Calculated properties

ligand-exchange pathway from TiCl$_{4}$ + Al(CH$_{3}$)$_{3}$ to Ti(CH$_{3}$)Cl$_{3}$ + Al(CH$_{3}$)$_{2}$Cl in the gas phase by ωB97X-D3(BJ) -> TS entropy at 298 K and 1 bar relative to separated reactants (singlet pathway, step 2 of 2) -171.2 J/(mol K), ΔZPVE (TS minus isolated reactants, singlet PES, step 2 of 2) 5.4 kJ/mol
gas-phase silylation Pt(acac)2 + SiH4 → Pt(SiH3)(acac) + Hacac, Hacac: acetylacetone (enol), acac: acetylacetonate by ωB97X-D3(BJ) -> TS entropy at 298 K and 1 bar relative to separated reactants (singlet pathway, step 1 of 2) -110.3 J/(mol K), ΔZPVE (TS minus isolated reactants, singlet PES, step 1 of 2) 0.1 kJ/mol
gas-phase protolysis CoCp2 + HI → CoCpI + CpH by ωB97X-D3(BJ) -> transition-state entropy at 298 K and 1 bar (relative to the separated reactants, doublet path, step 2 of 2) -151.2 J/(mol K), zero-point contribution to the transition-state enthalpy (relative to the separated reactants, doublet path, step 2 of 2) 21.7 kJ/mol
gas-phase addition of BCl$_{3}$ to MoOF$_{4}$ to form Mo(BCl$_{2}$O)ClF$_{4}$ by ωB97X-D3(BJ) -> TS entropy at 298 K and 1 bar relative to separated reactants (singlet pathway, step 1 of 2) -162.5 J/(mol K), ΔZPVE (TS minus isolated reactants, singlet PES, step 1 of 2) 1.1 kJ/mol
gas-phase addition of HCHO to MoO$_{2}$F$_{2}$ to form Mo(HCOO)(OH)F$_{2}$ by ωB97X-D3(BJ) -> TS entropy at 298 K and 1 bar relative to separated reactants (singlet pathway, step 1 of 2) -166.8 J/(mol K), ΔZPVE (TS minus isolated reactants, singlet PES, step 1 of 2) 9.5 kJ/mol
formation of MoO$_{2}$I and HI from MoO$_{2}$I$_{2}$ and a free H atom via gas-phase abstraction by ωB97X-D3(BJ) -> transition-state entropy at 298 K and 1 bar (relative to the separated reactants, doublet path) -102.0 J/(mol K), zero-point contribution to the transition-state enthalpy (relative to the separated reactants, doublet path) 11.6 kJ/mol
gas-phase reaction Zr(N(CH3)2)4 + cyclo[NHSiH2NHSiH2] → Zr(NHSiH2NHSiH2N(CH3)2)(N(CH3)2)3, second reactant: a molecular model of a silazane ring of two Si; surface modeled: silicon nitride by ωB97X-D3(BJ) (remark: a structure keeps a stray imaginary mode) -> TS entropy at 298 K and 1 bar relative to separated reactants (singlet pathway, step 2 of 2) -227.1 J/(mol K), ΔZPVE (TS minus isolated reactants, singlet PES, step 2 of 2) 15.8 kJ/mol
homogeneous gas reaction of MoO$_{3}$ with CO yielding MoO$_{2}$ and CO$_{2}$ by transfer of an oxygen atom by ωB97X-D3(BJ) -> transition-state entropy at 298 K and 1 bar (relative to the separated reactants, singlet path) -147.9 J/(mol K), zero-point contribution to the transition-state enthalpy (relative to the separated reactants, singlet path) 6.6 kJ/mol